orthorhombic MnGeO4 (Pmmm) was studied in DFT-r2SCAN, where its D_calc equals 5.73 g/cc, its energy relative to competing phases equals 3 meV per atom and its cohesive energy E_c equals 4.99 eV atom⁻¹.
Within r²SCAN+U, monoclinic Na10Cu5Ti4GeO20 (C2/m) is found to have a D_calc of 4.45 g/cc and an energy relative to competing phases of 38 meV per atom.
Within DFT-r2SCAN, orthorhombic Al6As4O15 (C2221) is found to have a D_calc of 3.63 g/cc and a cohesive energy E_c of 5.49 eV atom⁻¹.
Within DFT-r2SCAN, orthorhombic MnFeAl2 (Pmmm) is found to have a D_calc of 5.17 g/cc, an energy relative to competing phases of 29 meV per atom, a cohesive energy E_c of 4.04 eV atom⁻¹ and an electronic density of states at the Fermi level N(E_F) of 0.40 per eV per atom.
Within DFT-r2SCAN, Pb2YRuO6 (C2/m) is found to have a D_calc of 8.37 g/cc, an energy relative to competing phases of 42 meV per atom and a cohesive energy E_c of 5.18 eV atom⁻¹.
Within DFT-r2SCAN, CsInZrTe3 (P21/c) is found to have a D_calc of 5.15 g/cc, a cohesive energy E_c of 3.58 eV atom⁻¹ and an electronic density of states at the Fermi level N(E_F) of 0.17 per eV per atom.
Within r²SCAN+rVV10, orthorhombic NbW5B3 (Ima2) is found to have a D_calc of 15.52 g/cc, an energy relative to competing phases of 51 meV per atom, a cohesive energy E_c of 7.85 eV atom⁻¹ and an electronic density of states at the Fermi level N(E_F) of 0.49 per eV per atom.
orthorhombic CoBe2Al4 (Cmcm) was studied in DFT-r2SCAN, where its D_calc equals 3.44 g/cc, its energy relative to competing phases equals 98 meV per atom, its cohesive energy E_c equals 3.97 eV atom⁻¹ and its electronic density of states at the Fermi level N(E_F) equals 0.18 per eV per atom.
triclinic Li4Al2Ti5Nb4O25 (P1) was studied in DFT-r2SCAN, where its D_calc equals 3.91 g/cc, its energy relative to competing phases equals 84 meV per atom and its cohesive energy E_c equals 6.32 eV atom⁻¹.
Within DFT-r2SCAN, monoclinic CaLaO(O2)F (Cm) is found to have a D_calc of 4.61 g/cc, an energy relative to competing phases of 168 meV per atom and a cohesive energy E_c of 5.57 eV atom⁻¹.
BaZnMoF7 (P21/c) was studied in r²SCAN+U, where its D_calc equals 5.16 g/cc and its energy relative to competing phases equals -6 meV per atom.
Within DFT-r2SCAN, VRuIr6 (Fm-3m) is found to have a D_calc of 19.43 g/cc, an energy relative to competing phases of 23 meV per atom, a cohesive energy E_c of 6.99 eV atom⁻¹ and an electronic density of states at the Fermi level N(E_F) of 0.65 per eV per atom.
In the lab, V2O5 (Pmmn) shows a density of 3.357 g/cm³. Within r²SCAN+U, tetragonal V2O5 (P4/n) is found to have a D_calc of 3.41 g/cc and an energy relative to competing phases of -61 meV per atom.
Within DFT-r2SCAN, tetragonal AuInSnTe4 (I-4) is found to have a D_calc of 6.45 g/cc, an energy relative to competing phases of 14 meV per atom and a cohesive energy E_c of 2.84 eV atom⁻¹.
orthorhombic Ho6Ni2Ga (Immm) was studied in DFT-r2SCAN, where its D_calc equals 9.15 g/cc, its energy relative to competing phases equals 2 meV per atom and its electronic density of states at the Fermi level N(E_F) equals 0.80 per eV per atom.
monoclinic SbTeSe (C2/m) was studied in r²SCAN+D4, where its D_calc equals 5.90 g/cc and its energy relative to competing phases equals 48 meV per atom.
Within DFT-r2SCAN, tetragonal Mg3CuGa4 (P4/mmm) is found to have a D_calc of 5.07 g/cc, a cohesive energy E_c of 2.64 eV atom⁻¹ and an electronic density of states at the Fermi level N(E_F) of 0.308 per eV per atom.
LiMgZnNb4N7 (R3m) was studied in DFT-r2SCAN, where its D_calc equals 6.40 g/cc, its energy relative to competing phases equals 168 meV per atom, its cohesive energy E_c equals 5.56 eV atom⁻¹ and its electronic density of states at the Fermi level N(E_F) equals 0.28 per eV per atom.
orthorhombic Fe2Ir (Cmcm) was studied in DFT-r2SCAN, where its D_calc equals 12.90 g/cc, its energy relative to competing phases equals 20 meV per atom, its cohesive energy E_c equals 5.64 eV atom⁻¹ and its electronic density of states at the Fermi level N(E_F) equals 0.41 per eV per atom.
Na5Ca2N (R-3m) was studied in DFT-r2SCAN, where its D_calc equals 1.38 g/cc, its energy relative to competing phases equals 8 meV per atom, its cohesive energy E_c equals 2.12 eV atom⁻¹ and its electronic density of states at the Fermi level N(E_F) equals 0.39 per eV per atom.
Within DFT-r2SCAN, Li3Rh4As (R-3m) is found to have a D_calc of 8.44 g/cc, an energy relative to competing phases of 102 meV per atom, a cohesive energy E_c of 3.99 eV atom⁻¹ and an electronic density of states at the Fermi level N(E_F) of 0.47 per eV per atom.
trigonal Po2Te (P-3m1) was studied in DFT-r2SCAN, where its D_calc equals 8.08 g/cc, its energy relative to competing phases equals 26 meV per atom and its cohesive energy E_c equals 2.20 eV atom⁻¹.
cubic CuCo2Te4 (Fd-3m) was studied in DFT-r2SCAN, where its D_calc equals 7.49 g/cc, its energy relative to competing phases equals -27 meV per atom, its cohesive energy E_c equals 3.37 eV atom⁻¹ and its electronic density of states at the Fermi level N(E_F) equals 0.35 per eV per atom.
hexagonal SrCa3Mg4Si4 (P-6m2) was studied in DFT-r2SCAN, where its D_calc equals 2.35 g/cc, its cohesive energy E_c equals 3.08 eV atom⁻¹ and its electronic density of states at the Fermi level N(E_F) equals 0.435 per eV per atom.
Within r²SCAN+rVV10, triclinic Zn7Al2(Br2)2(OH)14Cl2F4 (P-1) is found to have a D_calc of 3.49 g/cc, an energy relative to competing phases of 29 meV per atom and a cohesive energy E_c of 3.77 eV atom⁻¹.
Within DFT-PBEsol, HfTiNb3Tc (P4mm) is found to have a D_calc of 9.76 g/cc, an energy relative to competing phases of 50 meV per atom and an electronic density of states at the Fermi level N(E_F) of 1.21 per eV per atom.
AuGaTe2 (I-42d) was studied in r²SCAN+rVV10, where its D_calc equals 7.32 g/cc, its energy relative to competing phases equals 36 meV per atom and its cohesive energy E_c equals 3.19 eV atom⁻¹.
Rh2Ir (Pnma) was studied in DFT-HSE06, where its D_calc equals 16.16 g/cc and its energy relative to competing phases equals 10 meV per atom.
Fe6GaSi (R-3m) was studied in DFT-r2SCAN, where its D_calc equals 7.72 g/cc, its energy relative to competing phases equals 50 meV per atom, its cohesive energy E_c equals 4.56 eV atom⁻¹ and its electronic density of states at the Fermi level N(E_F) equals 0.73 per eV per atom.
Zr2OS3 (P21/m) was studied in r²SCAN+rVV10, where its D_calc equals 4.00 g/cc, its energy relative to competing phases equals 59 meV per atom and its cohesive energy E_c equals 6.27 eV atom⁻¹.
Sc4AsSe3 (I4/mmm) was studied in DFT-r2SCAN, where its D_calc equals 5.00 g/cc, its energy relative to competing phases equals 11 meV per atom, its cohesive energy E_c equals 5.11 eV atom⁻¹ and its electronic density of states at the Fermi level N(E_F) equals 0.45 per eV per atom.
rhombohedral In5Nb11O30 (R3m) was studied in DFT-r2SCAN, where its D_calc equals 5.04 g/cc and its energy relative to competing phases equals 63 meV per atom.